Computed values

Q: What does LAK on r²SCAN geometries give for an O atom (neighbours In at 2.06 Å (which has 6 O), In at 2.07 Å (6 O), In at 2.14 Å (4 O); 3.14 Å from the defect) at an O vacancy holding one H (charge 0; as H on metal; the missing O was bonded to 2 In and 1 Ga; nearest metals In at 2.0 Å, In at 2.1 Å, In at 3.4 Å, In at 3.5 Å and In at 3.7 Å) in indium gallium oxide (amorphous, 3 In per 1 Ga) (remark: not checked against measurements; a learned potential made the glass; this form is never the stable one in HSE06)?
A: The isotropic ¹⁷O hyperfine constant a_iso is -61.1 MHz, the smallest-magnitude ¹⁷O A-tensor principal component is -46.6 MHz, the ¹⁷O hyperfine tensor eigenvalue of second-largest magnitude is -47.0 MHz and the ¹⁷O hyperfine tensor eigenvalue of greatest magnitude is -89.8 MHz.

Q: What does ωB97M-V//ωB97X-D3(BJ) give for the gas-phase ion-pair formation e⁻ + MoI5 → MoI4⁺ + I⁻ + e⁻ (remark: not checked against measurements)?
A: The thermodynamic threshold energy at 0 K is 5.66 eV.

Q: What does r²SCAN give for the perfect dislocation of 60° character in zinc telluride (ZnTe) (space group F-43m, #216) (b = 1/2⟨110⟩, line direction ⟨110⟩, slip plane (111), lowest-energy core found, periodic dislocation dipole, core separation 20 Å) (remark: not checked against measurements; a split core, whose energy depends on the cell)?
A: The average dislocation energy per unit length for the tellurium and zinc cores, core and elastic terms included is 0.705 eV/Å.

Task: estimate the r²SCAN+rVV10//rev-vdW-DF2 result for the elementary step Al(CH₃CH(CH₂)CH₃)3F* → Al(CH₃CH(CH₂)CH₃)2F* + CH₃CH(CH₂)CH₃* over the Al–Ir-terminated (110) surface of IrAl (remark: the same calculation in rev-vdW-DF2 missed its lab check; a bond is so stretched that an adsorbate may be little more than its pieces; the barrier may be far too high, as the path may not begin at the reactant's lowest pose; the path may not begin at the reactant's pose).
Answer: reaction barrier measured from the adsorbed reactant 0.85 eV